Computed values

CaIrMnSi2 (I-4m2); PET-OMat-S (machine-learned potential); lowest optical phonon at the zone centre (negative if imaginary): 153.1 cm⁻¹
Sr2Bi2O7 (Imma), (010) plane strained biaxially by +1%, remaining dimensions unchanged; DFT (PBEsol); lowest optical phonon at the zone centre (negative if imaginary): 38.39 cm⁻¹
CuSi (Immm), at 10 GPa; DFT (PBEsol); lowest optical phonon at the zone centre (negative if imaginary): 100.9 cm⁻¹
HgMgSe2 (Pmc21), +3.6% biaxial strain in the (001) plane; DFT (PBEsol); lowest optical phonon at the zone centre (negative if imaginary): 22.03 cm⁻¹
AgSnSb (F-43m), +0.75% uniaxial strain along [001]; DFT (PBEsol); lowest optical phonon at the zone centre (negative if imaginary): 67.63 cm⁻¹
Ag3CuNi2Sn2 (Amm2); SevenNet-0 (machine-learned potential); lowest optical phonon at the zone centre (negative if imaginary): 50.01 cm⁻¹
Cd3Hg2S4Te (R3m); Stillinger-Weber (force field); lowest optical phonon at the zone centre (negative if imaginary): 34.39 cm⁻¹
Ba2LuPO6 (Fm-3m), +1.6% biaxial strain in the (001) plane; DFT (r2SCAN); lowest optical phonon at the zone centre (negative if imaginary): 133.3 cm⁻¹; mean electronic relative permittivity: 4.156; long-wavelength refractive index (mean over directions): 2.039; birefringence (extraordinary less ordinary index): -0.003
sodium bismuth disulfide (R-3m), in the unit cell of CuBiS2; DFT (PBEsol); lowest optical phonon at the zone centre (negative if imaginary): -151.6 cm⁻¹; mean electronic relative permittivity: 7.746; long-wavelength refractive index (mean over directions): 2.783; birefringence (extraordinary less ordinary index): -1.136
TaMoIr2 (Cmmm); DFT (PBEsol); lowest optical phonon at the zone centre (negative if imaginary): 85.18 cm⁻¹; electron-phonon coupling constant λ: 0.549; electrons' mean free path at 300 K: 7.028 nm
Ca4Mg (I4/m); PET-OMAD-S (machine-learned potential); lowest optical phonon at the zone centre (negative if imaginary): 97.39 cm⁻¹
BaLaZn4 (P6/mmm); AM05; lowest optical phonon at the zone centre (negative if imaginary): 59.61 cm⁻¹
PtPd2Ga (P4/mmm); PET-MAD-S 1.6 (machine-learned potential); lowest optical phonon at the zone centre (negative if imaginary): 97.06 cm⁻¹
LiSr2NTe (P4/mmm); PET-OMAD-S (machine-learned potential); lowest optical phonon at the zone centre (negative if imaginary): 84.89 cm⁻¹
Mg2Y3Sc (P4/mmm), +1.5% uniaxial strain along [100]; PET-OMAD-S (machine-learned potential); lowest optical phonon at the zone centre (negative if imaginary): 80.59 cm⁻¹
ZrGa2 (Cmcm); hybrid DFT (HSE06); lowest optical phonon at the zone centre (negative if imaginary): 69.57 cm⁻¹
In3Ga2AsBi4 (R3m); DFT (PBEsol) (remark: metallic, and in good metals electrons carry most of the heat; the lattice part leaves out scattering by electrons, so may be too high); lowest optical phonon at the zone centre (negative if imaginary): 18.66 cm⁻¹; mean lattice thermal conductivity at 300 K: 1.821 W/(m K); lattice thermal conductivity across the c axis at 300 K: 2.131 W/(m K); mean lattice thermal conductivity at 300 K with a single isotope of each element: 1.824 W/(m K)
Ca4N2ClI (R-3m), +2.4% (11-20) biaxial strain; DFT (r2SCAN); lowest optical phonon at the zone centre (negative if imaginary): 56.73 cm⁻¹
zircon-type yttrium vanadate, [001]–[100] shear strain: +1.5%; MACE-MPA-0+D3(BJ) (machine-learned potential); lowest optical phonon at the zone centre (negative if imaginary): 101.6 cm⁻¹
LaIrZn (P-6m2), +2.4% strain along [1-100], no Poisson relaxation; DFT (r2SCAN); lowest optical phonon at the zone centre (negative if imaginary): 60.37 cm⁻¹
Mg3Zn2Sn (P4/mmm); hybrid DFT (HSE06); lowest optical phonon at the zone centre (negative if imaginary): 62.08 cm⁻¹
CaCu2SiS4 (I-42m); hybrid DFT (HSE06); lowest optical phonon at the zone centre (negative if imaginary): 70.07 cm⁻¹
zinc monoselenide, uniaxial [001] strain of +3%; DFT (LDA); lowest optical phonon at the zone centre (negative if imaginary): 214.3 cm⁻¹
CuAu2 (C2/m); SevenNet-l3i5 (machine-learned potential); lowest optical phonon at the zone centre (negative if imaginary): 47.41 cm⁻¹